First-principles data

CaCoMnGe2 (100) in I-4m2, t_film = 3.9 Å
functional: DFT-r2SCAN
net magnetic moment μ: 0.9 μB per atom

Pd5Ni (110) in P4/mmm, t_film = 7.7 Å
functional: DFT-r2SCAN
net magnetic moment μ: 0.4 μB per atom

BaCoO2 (10-10) in P3_121, t_film = 16.4 Å
functional: DFT-PBEsol
net magnetic moment μ: 0.8 μB per atom

GdPd2Si in Pnma, (100) surface, 11.0 Å film
functional: DFT-r2SCAN
net magnetic moment μ: 1.8 μB per atom

Hf2NiAg3 (110) in P4mm, t_film = 9.7 Å
functional: DFT-r2SCAN
net magnetic moment μ: 0.0 μB per atom

MnNi3Ga2 (10-10) in P-3m1, t_film = 7.0 Å
functional: DFT-PBEsol
net magnetic moment μ: 0.7 μB per atom

Cs4RuO4, (010) slab, ca. 13 Å thick, in the ordered crystal's own setting
functional: AM05
net magnetic moment μ: 0.2 μB per atom

CoMnS3 in P21/m, (100) surface, 11.3 Å film
functional: HISS
net magnetic moment μ: 0.8 μB per atom

FePd5, (010) slab, thickness ≈ 11 Å, Cu substituted for the outermost Pd
functional: DFT-PBEsol
net magnetic moment μ: 0.7 μB per atom

MnFe3PtNi3 in P4mm, (110) surface, 5.5 Å film
functional: DFT-r2SCAN
net magnetic moment μ: 2.0 μB per atom

Cs4IrSO3 in Cm
functional: DFT-r2SCAN
net magnetic moment μ: 0.1 μB per atom

Rb2AgVSe4 (100) in Fddd, t_film = 5.9 Å
functional: r2SCAN+rVV10
net magnetic moment μ: 0.1 μB per atom

Ca2CuFeO3Se (100) in P4/nmm, t_film = 3.8 Å
functional: HSE03
net magnetic moment μ: 0.6 μB per atom

cattierite (cobalt disulfide), (001) surface plane, t_film = 5.4 Å
functional: DFT-PBEsol
net magnetic moment μ: 0.3 μB per atom

MnSn2O2Cl2 in C2/m, sheet, 1 layer
functional: DFT-r2SCAN
remark: not the ground state
net magnetic moment μ: 0.7 μB per atom

WCo (10-10) in R-3m, t_film = 5.4 Å
functional: DFT-r2SCAN
net magnetic moment μ: 0.7 μB per atom